HfV$_{3}$S$_{3}$Se$_{5}$ [P3m1] / rVV10 / ΔH$_{f}$ -0.9 eV atom⁻¹
Ga$_{2}$SSe$_{2}$ [Imm2], +2% biaxial strain in the (001) plane / DFT-r2SCAN / strain energy per atom 4.215 meV per atom / mean biaxial stress (tension positive) 1.450 GPa
K$_{4}$CdBi$_{2}$ [R$\bar{3}$m] / DFT-PBEsol / bulk modulus B 12 GPa
MgScHf [I4mm] / DFT-HSE06 / computed energy gap 0.0 eV
Mg$_{2}$Y$_{2}$LuIn [P$\bar{3}$m1], -1.5% biaxial strain in the (0001) plane / DFT-r2SCAN / V/N 26 Å³/atom
Rb$_{2}$KAu$_{3}$Sb$_{2}$ [R$\bar{3}$m], at 2 GPa / r²SCAN+D3(BJ)-ATM+SOC / V/N 29 Å³/atom
Mo$_{2}$IrNiCu$_{2}$Al$_{2}$ [P$\bar{4}$m2] / DFT-HSE06 (remark: doubtful: it includes the strain energy of another functional's geometry) / ΔH$_{f}$ -0.1 eV atom⁻¹
GaAlAsSb [Pmc2$_{1}$] / DFT-r2SCAN / cell parameter a 4.176 Å / cell length b 7.215 Å / lattice constant c 6.873 Å / mass density 4.705 g/cc / mean nearest-neighbour (NN) spacing 2.516 Å